formula & symmetry & theory & field gradient Vzz (Si) [×10²¹ V/m²] & field gradient's asymmetry (Si) \\
\hline
Sr$_{3}$Rh$_{7}$Si$_{2}$ & R-3m & DFT-r2SCAN & -4.14 & 0.00 \\